Computed values

Compound	Symmetry	System	Method	Cell volume per atom [Å³ per atom]
BaCoZnAl	R3m	+4.5% (11-20) biaxial strain	r2SCAN	24.2
Fe5Ni3	Cmmm	-	MACE-MPA-0 (machine-learned potential)	11.5